Compound  Symmetry  Functional  Bulk modulus K [GPa]
CaHg₃O₂  C2/m, monoclinic  r²SCAN  49